BaSrCuO2Se (I4/mmm, No. 139) was studied in r2SCAN, where its crystal density equals 5.811 g cm⁻³, its mean nearest-neighbor separation equals 2.432 angstrom, its a-axis lattice constant equals 5.615 angstrom, its lattice parameter c equals 14.48 angstrom, its average distance from Ba to its 4 nearest neighbors equals 2.712 angstrom and its average distance from Sr to its 4 nearest neighbors equals 2.604 angstrom.
Within MS-B86bl, MgTi4InN2 (P-6m2, No. 187) is found to have a volume of 14.6 Å³ per atom.
CaPbF6 (Fm-3m, No. 225) (under 4 GPa) was studied in HISS (remark: doubtful: the k-points may have missed a band edge, or a crossing of bands), where its calculated electronic band gap equals 7.43 eV.
VAu3 (I4/mmm, No. 139) was studied in r2SCAN (remark: not the ground state), where its DOS near E_F (about ±0.2 eV) equals 0.741 states/eV per atom, its average band velocity magnitude at E_F equals 3.330 10⁵ m/s, its spin polarization P close to the Fermi level equals 44.75 %, its largest local spin magnetic moment μ_spin equals 2.470 μ_B, its intraband plasma frequency ω_p (isotropic average) equals 4.663 eV and its basal-plane Drude plasma energy ħω_p equals 4.819 eV.
Within LAK, Al2MoVN4 (P3m1, No. 156) (remark: doubtful: it includes the strain energy of another functional's geometry) is found to have a formation enthalpy of -0.83 eV/atom.
Within PBEsol+D3(BJ), Sn4TeSeS6 (R3m, No. 160) is found to have a transverse acoustic velocity v_T in polycrystalline form of 2.212 km s⁻¹ and a Debye temperature (elastic) of 255.7 K.
WN2 (P-6m2, No. 187) was studied in MS1, where its calculated electronic band gap equals 1.12 eV.
Within r2SCAN, SrZrPt2 (P4/mmm) is found to have a volume of 21.8 Å³ per atom.